First-principles data

r2SCAN+rVV10 predicts that a C atom (in C12H34N4Zr; bonded to 3 H and C; 5.1 Å above the adsorbate-free surface's top heavy atom) of reacted Zr(NEtMe)4 (turned into C12H34N4Zr (with H2 from the slab, on O)) on amorphous SiO2 with 4.1 OH per nm² (coverage 0.69 per nm²) (remark: one small patch, and a learned potential made the glass; the surface is metastable, as it has a lower form; other products may be lower) has a C–H bond length of 1.09 angstrom and a bonded C–C distance of 1.52 angstrom.

r2SCAN+rVV10 gives a C atom (in C5H7O2; bonded to H and 2 C) of reacted acetylacetone (enol) (split into C5H7O2 (on Mo) and H (on Mo)) on Mo(110)-(2×1) with 0.5 ML of O in threefold hollow sites (coverage 0.89 × 10¹⁴ cm⁻²) (remark: other products may be lower) a C–H bond length of 1.08 angstrom, a bonded C–C distance of 1.39 angstrom and a vertical distance above the highest heavy atom of the adsorbate-free surface of 2.4 angstrom.